Calculated properties

- MgPb3Sn2Te6 (C2/m), at 8 GPa: hybrid DFT (HSE06) volume 28.3 Å^3/atom
- GeSi6Sn (Pm): GFN1-xTB (tight binding) (remark: without LO-TO splitting) top zone-centre optical mode 470 cm^-1
- HfTiO4 (hafnium titanate) (Pmc21): DFT (r2SCAN) (remark: without LO-TO splitting) top zone-centre optical mode 986 cm^-1
- AgBaH6Ir (F-43m): TASK directional harmonic mean hole mass ⟨1/m_h*⟩⁻¹ 1.417 mₑ